First-principles data

compound & symmetry & theory & result \\
\hline
Fe(SeO$_{4}$)F & C2/c & HSE06 & calculated direct gap E$_{g}$^dir 3.94 eV \\
YSiBO5 & P31 & HSE06 & calculated direct gap E$_{g}$^dir 7.27 eV; calculated energy gap including spin-orbit interaction 7.20 eV \\
C$_{15}$H$_{10}$BrFO$_{2}$S & P-1 & r2SCAN+rVV10 & calculated direct gap E$_{g}$^dir 2.82 eV \\
LiMgIrO$_{4}$ & Imma & HSE06 & calculated direct gap E$_{g}$^dir 2.15 eV \\
Nb$_{3}$SBr$_{4}$Cl$_{3}$ & P3m1 & HSE06 & calculated direct gap E$_{g}$^dir 1.71 eV; calculated energy gap including spin-orbit interaction 1.71 eV \\
YAg$_{2}$BiS$_{4}$ & P2/m & HSE06 & calculated direct gap E$_{g}$^dir 2.08 eV; calculated energy gap including spin-orbit interaction 1.04 eV; calculated E$_{g}$^dir (with SOC) 1.80 eV \\
scheelite-type NH4ReO4 & I41/a & HSE06 & calculated direct gap E$_{g}$^dir 5.73 eV; calculated energy gap including spin-orbit interaction 5.69 eV; calculated E$_{g}$^dir (with SOC) 5.69 eV \\
BiVO4 & Pbcn & GW (G0W0 from r2SCAN) & calculated direct gap E$_{g}$^dir 4.10 eV; Z factor at the valence band edge 0.75; QP weight at the CBM 0.74; calculated energy gap including spin-orbit interaction 3.87 eV; calculated E$_{g}$^dir (with SOC) 3.94 eV \\
AuPuBr$_{6}$ & C2/m & r2SCAN+rVV10 & calculated direct gap E$_{g}$^dir 0.34 eV; calculated energy gap including spin-orbit interaction 0.32 eV \\
rubidium hexatitanate (Rb$_{2}$Ti$_{6}$O$_{13}$) & C2/m & HSE06 & calculated direct gap E$_{g}$^dir 4.49 eV; calculated energy gap including spin-orbit interaction 4.36 eV \\
Li3Y2ScTe6 & C2/m & HSE06 & calculated direct gap E$_{g}$^dir 2.15 eV; calculated energy gap including spin-orbit interaction 1.16 eV; calculated E$_{g}$^dir (with SOC) 2.01 eV \\
C5H6MnN8 & Fdd2 & r2SCAN+rVV10 & calculated direct gap E$_{g}$^dir 1.00 eV \\
Ba4PbBr10 & Immm & HSE06 & calculated direct gap E$_{g}$^dir 4.70 eV; calculated energy gap including spin-orbit interaction 3.88 eV; calculated E$_{g}$^dir (with SOC) 3.92 eV \\
YCuMnTe$_{3}$ & Cmcm & HSE06 & calculated direct gap E$_{g}$^dir 0.80 eV \\
Sr$_{5}$W$_{3}$O$_{14}$ & Cc & HSE06 & calculated direct gap E$_{g}$^dir 4.07 eV; calculated energy gap including spin-orbit interaction 3.80 eV; calculated E$_{g}$^dir (with SOC) 4.03 eV \\
NaTlTiO$_{3}$ & C2/c & HSE06 & calculated direct gap E$_{g}$^dir 4.04 eV; calculated energy gap including spin-orbit interaction 3.70 eV; calculated E$_{g}$^dir (with SOC) 3.75 eV \\